DFT results

Within r²SCAN, an Al_B-B_N pair in h-BN (defect charge +2, lattice constants taken from experiment) (remark: such values missed their lab check, which had only other elements) is found to have a B 1s binding energy shift relative to defect-free bulk in the initial-state approximation (single atom 3.1 Å from the defect centre) of 2.19 eV, a B 1s binding energy shift relative to defect-free bulk in the initial-state approximation (single atom 3.5 Å from the defect centre) of 2.16 eV and a B 1s binding energy shift relative to defect-free bulk in the initial-state approximation (single atom 3.6 Å from the defect centre) of 2.15 eV.